Computed values

Formula & Symmetry & System & Theory & Remark & IP [eV] \\
\hline
BaAgVTe3 & P21/m & (100) surface, 7.8 Å film & DFT-r2SCAN & - & 4.61 \\
CdCN2 (cadmium cyanamide) & R-3m, No. 166 & (10-10) surface plane, d_slab = 6.1 Å & r²SCAN+D3(BJ) & - & 5.40 \\
KGdS2 & R-3m, No. 166 & (11-20) surface plane, d_slab = 8.1 Å & DFT-r2SCAN & - & 4.73 \\
KTlCl2 & Fm-3m, No. 225 & (1 1 0) surface plane, d_slab = 10.6 Å & DFT-PBEsol & - & 5.61 \\
Sn2Ge2S3Se5 & Pm & sheet, 3 layers & HSEsol & doubtful & 6.62 \\
ZrNH & F-43m, No. 216 & (1 1 0) surface plane, d_slab = 5.3 Å & DFT-HSE06 & - & 5.08 \\
B1 silver fluoride & - & (0 0 1) surface plane, d_slab = 4.9 Å & DFT-PBEsol & - & 5.84 \\
Cd3HgS2Te2 & P3m1 & (11-20) surface, 4.4 Å film & DFT-r2SCAN & - & 5.87 \\
monoclinic Y2O3 & C2/m & (001) surface, 22.5 Å film & DFT-r2SCAN & - & 2.55 \\
Hg5Se2Te3 & I-4m2 & (100) surface, 6.8 Å film & PBEsol+D3(BJ) & - & 4.91 \\
Hf2VSnSe8 & P2/m, No. 10 & atomically thin sheet, N = 2 layers & HSE06+D3(BJ) & not the ground state & 6.11 \\
Sc2S3 (scandium(III) sulfide) & Fddd, No. 70 & (0 0 1) surface plane, d_slab = 16.4 Å & DFT (LDA) & - & 5.66 \\
YWN3 & Pmc2_1, No. 26 & (0 1 0) surface plane, d_slab = 5.9 Å & DFT-HSE06 & - & 5.93 \\
W2Mo3Se10 & Cm & sheet, 1 layer & rVV10 & - & 5.36 \\
β-sodium gallate & - & (0 1 0) surface plane, d_slab = 7.2 Å & DFT-r2SCAN & - & 6.05 \\
SbAsO3 & P21/c & sheet, 1 layer & HSE06+D3 & - & 6.65 \\
CaLaAgTe3 & P2_1/m, No. 11 & (0 1 0) surface plane, d_slab = 4.3 Å & vdW-DF-cx & - & 5.45 \\
CuCd2GaS4 & Cm & (010) surface, 5.8 Å film & DFT-PBEsol & - & 5.04 \\
Hf2PtSe3Te3 & - & atomically thin sheet & DFT-HSE06 & - & 5.27 \\
CsVI3 & P6_3/mmc, No. 194 & (10-10) surface plane, d_slab = 20.7 Å & HSE12 & not the ground state & 5.62 \\
CuGaSTe & Cc & (010) surface, 8.0 Å film & DFT-HSE06 & - & 5.80 \\
KBiO2 & C2/c, No. 15 & (1 0 0) surface plane, d_slab = 9.6 Å & TPSS & - & 5.18 \\
BaAg2GeS4 & I222, No. 23 & (0 0 1) surface plane, d_slab = 11.9 Å & DFT-PBEsol & - & 4.98 \\
RbZnP & P-6m2, No. 187 & (11-20) surface plane, d_slab = 10.1 Å & SG4 & - & 3.22 \\
Pb4SnS3Se2 & Imm2, No. 44 & (0 1 0) surface plane, d_slab = 11.9 Å & DFT-HSE06 & - & 4.60 \\
Ga6P2As3Sb & Cm, No. 8 & (0 1 0) surface plane, d_slab = 12.0 Å & mBEEF & - & 5.33 \\
Ga4AlP4Sb & Cm, No. 8 & (0 1 0) surface plane, d_slab = 5.9 Å & DFT-PBEsol & - & 5.26 \\
SrFeO2Cl & C2/m, No. 12 & (1 1 0) surface plane, d_slab = 10.8 Å & DFT-r2SCAN & not the ground state & 4.40 \\
NaCd2InS4 & I-42m, No. 121 & (1 0 0) surface plane, d_slab = 12.1 Å & DFT-r2SCAN & - & 6.05 \\
NbVO5 & P21/m & (010) surface, 7.4 Å film & HISS & - & 8.67 \\
NiVO4 & C2/c, No. 15 & (1 1 0) surface plane, d_slab = 9.0 Å & DFT-HSE06 & - & 9.08 \\
SnZnSe2 & P6_3mc, No. 186 & atomically thin sheet, N = 3 layers & r²SCAN-L & doubtful & 6.26 \\